r2SCAN predicts that Li3In5O9 (Cm, no. 8) has a formation energy of -1.9 eV per atom.

r2SCAN+rVV10 predicts that the (331) surface of pyrochlore La2Ce2O7 has a surface formation energy of 1.1 J/m².

r2SCAN gives the (100) surface of ZnBeS2 (Pna21) a surface formation energy of 0.6 J/m².

PBEsol predicts that LiSr2(SO4)2(OH) (P1, no. 1) has a volume of 13 Å^3/atom.

r2SCAN predicts that BaMn3O6 (C2/m, no. 12) has a rigidity modulus of 74 GPa and a tensile modulus of 189 GPa.

r2SCAN predicts that Gd2WO6 (P2_12_12_1, no. 19) has a volume of 13 Å^3/atom.

r2SCAN gives Zr2Ti6N7 (Fm-3m, no. 225) a formation energy of -1.8 eV per atom.

r2SCAN predicts that a neutral vacancy on the O sublattice (V_O) in SrPb2Ir3O11 (Pn-3, no. 201) (O-rich) has an E_f of -0.2 eV.